compound & symmetry & case & functional & calculated band-gap energy [eV] & experimental value \\
\hline
KTlS & P2_1/m & - & revPBE0 & 2.9 & - \\
CaMg2P2 & P-3m1 & -3.6% uniaxial strain along [0001], other dimensions held & B3PW91 & 2.3 & - \\
Ti3NiPd2Ge3 & Amm2 & +1.5% uniaxial strain along [100] & HSE06 & 0.0 & - \\
Fr2Li3IBr4 & Cm & - & r2SCAN & 4.2 & - \\
Li2HfBr6 & P-31m & - & DD-r²SCANH & 5.8 & - \\
Cu2CdSiS4 & Pmn2_1 & - & HSE06 & 2.3 & band gap = 2.45 eV (wurtz-stannite, 300 K, indirect) \\
ZrPtPb & F-43m & on the lattice of ZrPtSn & PBEsol & 0.9 & - \\
LuH2Cl & R-3m & on the lattice of LuH2Br & rVV10 & 1.9 & - \\
N2O (nitrous oxide) & Pnma & - & DD-RSH-CAM & 11.4 & - \\
VTi2SiC4 & P3m1 & -1.5% uniaxial strain along [11-20] & HSE12s & 0.0 & - \\
Ta2NbV3AsP5 & Cm & - & HSE06 & 0.0 & - \\
Ta2NbSi3C6 & P3m1 & - & optB86b-vdW & 0.0 & - \\
Y3Sc5O4 & C2 & - & r2SCAN & 0.0 & - \\
SiC (silicon carbide) & Pnnm & - & GLLB-SC & 0.7 & SiC (4H, P63mc): band gap = 3.26 eV (below 5 K) \\
TiIr2 & Cmmm & - & PBEsol & 0.0 & - \\
Ga2AlP2N & Cm & - & HSEsol & 1.2 & - \\